Computed values

Crystal  Method  Remark  Relative energy of substitutional F, referenced to the most stable F state there [eV]  Energy of the F_Al–V_Al pair relative to the most stable F state there [eV]  Relative stability of the F interstitial (energy above the lowest-energy F state there) [eV]
F diffusion in fcc Al (bulk)  RPBE  the same calculation in r2SCAN missed its lab check  0.00  0.05  0.28